Computed values

CoGa2SSe3 in P1 by r²SCAN (remark: not the ground state) -> cell volume per atom 23.0 A^3/atom
rhombohedral MgS6SeZn6 in R3m, rhombohedral, P = 1 GPa by r²SCAN -> computed lowest direct bandgap 2.251 eV
monoclinic Ag2MnSb2Se6 in C2, monoclinic, ordered C2 structure with 44% unlike-atom pairs by GGA-PBEsol -> magnetic moment 0.28 μB per atom
tetragonal Mo6NbTi in P4/mmm, tetragonal, [110], [001] shear strain component = +1.5% by LDA -> DOS near E_F (about ±0.2 eV) 0.616 states/eV per atom
tetragonal Al3GaLa2Pt4 in P-4m2, tetragonal by PET-OMat-S (machine-learned potential) -> elastic modulus C11 149.4 GPa, elastic modulus C12 78.51 GPa, elastic modulus C13 100.8 GPa, elastic modulus C33 152.1 GPa, elastic modulus C44 33.76 GPa
monoclinic In2S3Se3Zr2 in Pm, monoclinic, +3% equibiaxial strain in (001), other strain components zero by r²SCAN -> average nearest-neighbor distance 2.674 Å, shortest Se–neighbor distance in the first coordination shell 2.766 Å, distance from Se to its farthest first-shell neighbor 2.844 Å
Hf5Fe4Cu in P4/mmm by PET-OMat-S (machine-learned potential) (remark: without LO-TO splitting) -> highest Γ-point phonon frequency 235 cm^-1
tetragonal ordered Zr0.5Ti0.5O2 in P-421m, tetragonal, under uniaxial strain of -1% in the [001] direction by GGA-PBEsol -> cell parameter a 4.739 Å, lattice constant c 6.137 Å, D_calc 4.895 g/cm³, average nearest-neighbor distance 1.967 Å, shortest Ti–neighbor distance in the first coordination shell 1.935 Å, distance from Ti to its farthest first-shell neighbor 2.016 Å; vs experiment: unstrained Zr0.5Ti0.5O2 (orthorhombic, Pbcn): density 5.15 g/cm³ (theoretical density from unit cell)
tetragonal HgPb3Te4 in P4/mmm, tetragonal, P = 2 GPa by HSE06 (remark: doubtful: the average over energy may be far from the value at the Fermi level itself, and can even change the other way) -> DOS near E_F (about ±0.2 eV) 0.225 states/eV per atom
Ag3PO4 in P-43n, -0.8% uniaxial strain along [001] by HSE06 -> computed lowest direct bandgap 1.923 eV, 50th-percentile optical transition energy 10.62 eV, strain energy per atom 0.205 meV atom⁻¹, uniaxial stress (tension positive) -0.464 GPa
tetragonal CuFe2InS4 in I-42m, tetragonal by PBEsol+DMFT -> max. long-lived d moment (PM state) 2.922 Bohr magnetons, maximum equal-time d-shell moment 3.059 Bohr magnetons
orthorhombic HfO4Sn in Cmmm, orthorhombic by r²SCAN -> Debye temperature from elastic constants 517.9 K
tetragonal BCuHgS4Zn in I-4, tetragonal by HSE06 -> electron effective mass m* 0.22 m_0
trigonal F6GeLiRb in P312, trigonal by GGA-PBEsol -> computed lowest direct bandgap 6.250 eV
tetragonal Au2Ga2Sr in P4/nmm, tetragonal by HISS+SOC -> DOS near E_F (about ±0.2 eV) 0.352 states/eV per atom
Sr4Pd2Au in R3m, R3m order with 75% unlike pairs by r²SCAN -> DOS near E_F (about ±0.4 eV) 0.531 states/eV per atom, E − E(R-3m order, 100% unlike pairs) -4.015 meV atom⁻¹